Calculated properties

Task: estimate the r2SCAN+rVV10 result for a single Au adatom on Pt(111) under 3% of biaxial compression (remark: the adatom is partly embedded, or the surface buckles under it; probably depends on the cell's size).
Answer: nearest-neighbour distance to Pt at the preferred adsorption site 2.66 Å, adatom height at the lowest-energy site, relative to the outermost atom of the clean surface 2.21 Å, q_Bader at the most stable adsorption site 0.03 e and magnitude of the adatom's Hirshfeld magnetic moment (spin only) at the lowest-energy site 0.00 μ_B